Simulation summary

MnFe$_2$Ni$_3$ (C2/m, #12), biaxial ε$_∥$ = -0.5%, (100) plane
functional: MEAM (force field)
cell volume per atom: 11.5 A^3/atom

MnNi$_2$Ge$_2$ (Cmcm, #63)
functional: PET-MAD-S 1.6 (machine-learned potential)
remark: doubtful
cell volume per atom: 13.5 A^3/atom

CaHgSn2 (P4/mmm)
functional: optB88-vdW
cell volume per atom: 26.0 A^3/atom

TaNbN$_2$ (Imm2, #44)
functional: DFT (PBE)
remark: doubtful
hole eff. mass (directional harmonic avg.): 0.162 m0